{"formula": "Mo3O4", "sg": "I41/amd", "xc": "r2SCAN+U", "calculated E_g [eV]": 2.07}
{"formula": "Cs2CaCl4", "sg": "Pbam", "xc": "HSE06", "calculated E_g [eV]": 6.18}
{"formula": "Y3CoI3", "sg": "I4132", "case": "no spin", "xc": "r2SCAN+rVV10", "calculated E_g [eV]": 0.00}
{"formula": "ZnInO(PO4)", "sg": "P212121", "xc": "r2SCAN+rVV10", "calculated E_g [eV]": 3.32}